Compound, Symmetry, System, Theory, Remark, Result
carbon, "Fd-3m, #227", "substitutional Ag, charge 0, spin 3/2, about Td symmetry, nucleus: C with 4 C at 1.54 to 1.56 Å, 2.96 Å from the atom with the most spin, mean of 12 alike", DD-PBE0 on HSE06 geometries, -, ¹³C Fermi contact term a 3.53 MHz; b(¹³C) (where A∥ = a + 2b) -0.41 MHz; Voronoi spin population of the atom 0.015 electrons
4H-carborundum, "P6₃mc, #186", "Ti substituting for Si neighboring S substituting for C, 4H polytype, charge +1, spin 1/2, on the quasi-cubic site of C and the quasi-cubic site of Si, about Cs symmetry, nucleus: C with 3 Si at 1.83 to 1.84 Å and 1 Ti at 2.04 Å, 2.04 Å from the atom with the most spin, mean of 2 alike", DFT-HSE06, not fully relaxed, ¹³C Fermi contact term a -8.18 MHz; b(¹³C) (where A∥ = a + 2b) 2.39 MHz; Voronoi spin population of the atom 0.026 electrons; spin-up minus spin-down s occupation in the atom's PAW sphere -0.001 electrons; site-projected net spin of p character (PAW sphere) 0.003 electrons